First-principles data

## rock salt HgS
r²SCAN results
remark: doubtful: it includes the strain energy of another functional's geometry
energy relative to the P3221 phase: 156.3 meV per atom